DFT results

* Co in Fm-3m, cubic, substitutional Ti-Ti pair on Co sites, 108-site supercell: RPBE on rescaled r2SCAN geometries (remark: not checked against measurements; only an order of magnitude, with no vibrational entropy) log10 of the equilibrium association constant K = [XY]/([X][Y]) in dilute solution at 100 °C (pair and free-solute concentrations per host atom) 1.6, log10 of the equilibrium association constant K = [XY]/([X][Y]) in dilute solution at 400 °C (pair and free-solute concentrations per host atom) 1.3